With r2SCAN+SOC, we obtain for CN₃Ta₄ [No. 187] a near-Fermi-level density of states (DOS, window half-width ≈ 0.2 eV) of 0.330 states/eV per atom.

With GAM, we obtain for substitutional germanium on the carbon site (GeC) in BeCN₂ [No. 119] (1 in 9) a substitution energy E_sub of 3.94 eV.